{"compound": "cadmium pyroborate", "space_group": "P-1", "method": "r²SCAN", "incompressibility [GPa]": 110}
{"compound": "Zr2TeSe", "space_group": "R3m", "method": "r²SCAN", "net magnetization [Bohr magnetons per atom]": 0.0}
{"compound": "CuCdCl4·4H2O", "space_group": "P-1", "method": "HSE06", "calculated min. direct gap [eV]": 3.65}
{"compound": "Os3As2P4", "space_group": "Pnnm", "method": "DD-r²SCANH with spin-orbit coupling", "calculated band gap Eg [eV]": 1.0}
{"compound": "AlBeB", "space_group": "P-3m1", "method": "r²SCAN", "ΔHf [eV per atom]": -0.1}
{"compound": "colquiriite-type lithium strontium hexafluoroaluminate", "method": "r²SCAN+rVV10", "ΔHf [eV per atom]": -3.9}
{"compound": "CaReB4", "space_group": "Cmmm", "method": "PBE", "mass density [g cm⁻³]": 7.19, "energy above the lowest-energy combination of other phases [meV atom⁻¹]": -1, "cohesive energy (E_coh) [eV per atom]": 6.17, "DOS(EF) [per eV per atom]": 0.15}
{"compound": "WFe2NiN4", "space_group": "I-42m", "method": "r²SCAN", "site magnetic moment (max.) [μB]": 3.13, "magnetic polarization J [T]": 0.00, "absolute spin polarisation at the Fermi level [%]": 0.0, "FM stabilisation energy against the most favourable competing order [meV per magnetic atom]": -144}